Calculated properties

wurtzite GaN co-doped with Zn (6.25% of cation sites) and W (2.08% of cation sites), cell and ions relaxed to zero stress, single Ga44Zn3WN48 SQS cell by r2SCAN+rVV10 => mean Born effective charge of nitrogen at right angles to the c axis -2.63 e, Z*33(N), mean, with axis 3 along c -2.78 e
tricarbonyl(2,3-dimethylbutadiene)ruthenium adsorbed on amorphous Si3N4 with 4.3 NH2 and 4.3 NH per nm², not dissociated, surface concentration 0.86E14 cm-2 by ωB97M-V//r2SCAN+rVV10 (remark: not checked against measurements; one small patch, and a learned potential made the glass; the surface is metastable, as it has a lower form) => adsorption energy, negative when adsorption is favourable -0.78 eV
Si, substitutional Au dopant adjacent to a H interstitial (Au_Si–H_i), charge +1, spin 1/2, about C1 symmetry, nucleus: Si with 4 Si at 2.35 to 2.36 Å, 3.78 Å from the atom with the most spin by PBEsol on HSE06 geometries (remark: the isotropic part lacks core polarization) => ²⁹Si Fermi contact term -12.6 MHz, axial component b of the ²⁹Si hyperfine tensor (A∥ = a + 2b) -3.88 MHz
H-covered Ge(110) surface, apart from the reacting sites, reaction Cl* + H* → HCl(g) (recombinative desorption) at two bonded surface atoms (Ge-Cl and Sn-H), surface cell area 1.36 nm² by RPBE//r2SCAN+rVV10 (remark: not checked against measurements) => E_rxn to fully separated products 0.86 eV, reaction energy to the adsorbed products, before desorption 1.01 eV, energy of desorption of the gaseous product -0.14 eV